Calculated properties

1. amorphous InGaZnO4 (a-InGaZnO4), Ga atom (neighbours O at 1.83, 1.83 and 1.85 Å; nearest metal Zn at 3.03 Å; 1.85 Å from the defect) with the most spin in its sphere at an O vacancy (charge +1; the missing O was bonded to 1 In, 1 Ga and 1 Zn; nearest metals Ga at 1.9 Å, Zn at 2.3 Å, In at 2.5 Å, Zn at 3.2 Å and In at 3.4 Å): r²SCAN (remark: a learned potential made the glass; it may ionize in a larger cell; this form is never the stable one in HSE06) s-like net spin within the atom's PAW radius 0.095 electrons, p-orbital spin population in the atom's PAW sphere 0.094 electrons, d-projected spin population within the atomic PAW sphere 0.006 electrons